Computed values

- InS in Pnnm, Ir atom occupying a S lattice site (Ir_S), 1 in 16: DFT (r2SCAN) substitution energy 3.5 eV
- LaAuO3 in P21/m, Co substituting for Au, 1 in 6: hybrid DFT (HSE06) (remark: doubtful: it includes the strain energy of another functional's geometry) substitution energy -2.4 eV